Simulation summary

- Ti4BN2 (space group #63), neutral vacancy on the nitrogen sublattice, 42-atom simulation cell: DFT-r2SCAN average outward displacement of the defect's nearest neighbors 0.054 Å, maximum atomic displacement in the host lattice 0.097 Å
- Cu2Ni3Co5 (space group #6), neutral antisite nickel on the copper sublattice (next to 8 Co, 2 Cu and 2 Ni), 40-atom simulation cell: DFT-r2SCAN average outward displacement of the defect's nearest neighbors -0.013 Å, maximum atomic displacement in the host lattice 0.024 Å
- TaSi2C3 (space group #8), neutral vacancy on the silicon sublattice (site 2 of 4), 36-atom simulation cell: DFT-r2SCAN average outward displacement of the defect's nearest neighbors 0.284 Å, maximum atomic displacement in the host lattice 0.577 Å
- NbIrCo2 (space group P4/mmm), neutral Nb vacancy, 32-atom cell: DFT-r2SCAN average outward displacement of the defect's nearest neighbors -0.051 Å, maximum atomic displacement in the host lattice 0.110 Å
- NiCo (space group #164), neutral vacancy on the nickel sublattice, 36-atom simulation cell: DFT-r2SCAN average outward displacement of the defect's nearest neighbors -0.018 Å, maximum atomic displacement in the host lattice 0.026 Å
- Pb3MgS3Se (space group #1), neutral vacancy on the magnesium sublattice, 32-atom simulation cell: DFT-r2SCAN average outward displacement of the defect's nearest neighbors 0.272 Å, maximum atomic displacement in the host lattice 0.395 Å
- W2MoN3 (space group C2), neutral W-on-Mo antisite, 36-atom cell: DFT-r2SCAN average outward displacement of the defect's nearest neighbors -0.032 Å, maximum atomic displacement in the host lattice 0.036 Å
- GaSc2Y2N5 (space group #166), neutral vacancy on the yttrium sublattice, 30-atom simulation cell: DFT-r2SCAN average outward displacement of the defect's nearest neighbors 0.161 Å, maximum atomic displacement in the host lattice 0.170 Å
- LaAuOS (space group Cmme), neutral La-on-Au antisite, 32-atom cell: DFT-r2SCAN average outward displacement of the defect's nearest neighbors 0.125 Å, maximum atomic displacement in the host lattice 1.409 Å
- LaAg5Zn7 (space group C2), neutral Zn vacancy (next to 4 Ag, 2 La and 6 Zn), 26-atom cell: DFT-PBEsol average outward displacement of the defect's nearest neighbors -0.075 Å, maximum atomic displacement in the host lattice 1.396 Å
- Ti7TaC4 (space group R3m), neutral C vacancy (next to 6 Ti), 24-atom cell: DFT-r2SCAN average outward displacement of the defect's nearest neighbors 0.029 Å, maximum atomic displacement in the host lattice 0.083 Å
- InZr2C (space group #166), neutral vacancy on the indium sublattice, 52-atom simulation cell: DFT-r2SCAN average outward displacement of the defect's nearest neighbors -0.021 Å, maximum atomic displacement in the host lattice 0.064 Å
- Mo4NbTa2Ti (space group #166), neutral vacancy on the niobium sublattice, 32-atom simulation cell: DFT-r2SCAN average outward displacement of the defect's nearest neighbors -0.079 Å, maximum atomic displacement in the host lattice 0.088 Å
- Au2Ag2In (space group R3m), neutral Au-on-Ag antisite (next to 9 Ag and 3 Au), 35-atom cell: DFT-r2SCAN average outward displacement of the defect's nearest neighbors 0.001 Å, maximum atomic displacement in the host lattice 0.022 Å
- Ti3VPdSi3 (space group Pm), neutral Pd vacancy, 32-atom cell: DFT-r2SCAN average outward displacement of the defect's nearest neighbors -0.077 Å, maximum atomic displacement in the host lattice 0.473 Å
- Hf3ScTe8 (space group #12), neutral antisite scandium on the hafnium sublattice (site 1 of 2), 24-atom simulation cell: r2SCAN+D3(BJ) (remark: doubtful: a label or description may not fit the structure that was computed) average outward displacement of the defect's nearest neighbors 0.027 Å, maximum atomic displacement in the host lattice 0.032 Å
- ZrBaP2 (space group #166), neutral vacancy on the barium sublattice, 28-atom simulation cell: DFT-r2SCAN average outward displacement of the defect's nearest neighbors 0.017 Å, maximum atomic displacement in the host lattice 0.137 Å
- VRb2F4 (space group #139), neutral vacancy on the rubidium sublattice, 28-atom simulation cell: DFT-r2SCAN average outward displacement of the defect's nearest neighbors 0.097 Å, maximum atomic displacement in the host lattice 0.165 Å
- MoWS2Te2 (space group #6), neutral antisite sulfur on the tellurium sublattice (site 4 of 4), 24-atom simulation cell: r2SCAN+rVV10 average outward displacement of the defect's nearest neighbors -0.050 Å, maximum atomic displacement in the host lattice 0.100 Å
- Ga3PdPt2Mg3 (space group #157), neutral vacancy on the gallium sublattice, 27-atom simulation cell: DFT-r2SCAN average outward displacement of the defect's nearest neighbors 0.231 Å, maximum atomic displacement in the host lattice 0.349 Å
- oxide argyrodite Li6PO5Br, neutral vacancy on the phosphorus sublattice, 52-atom simulation cell: DFT-r2SCAN average outward displacement of the defect's nearest neighbors -0.119 Å, maximum atomic displacement in the host lattice 0.119 Å
- IrNaS2 (space group #166), neutral antisite sodium on the iridium sublattice, 28-atom simulation cell: DFT-r2SCAN average outward displacement of the defect's nearest neighbors 0.288 Å, maximum atomic displacement in the host lattice 0.288 Å
- Zn5CdS5Se (space group #8), neutral vacancy on the sulfur sublattice (site 4 of 5), 36-atom simulation cell: DFT-HSE06 average outward displacement of the defect's nearest neighbors -0.203 Å, maximum atomic displacement in the host lattice 0.610 Å
- Ca2Sb2O7 (space group Fd-3m), neutral O vacancy (next to 4 Ca), 44-atom cell: DFT-r2SCAN average outward displacement of the defect's nearest neighbors 0.175 Å, maximum atomic displacement in the host lattice 0.180 Å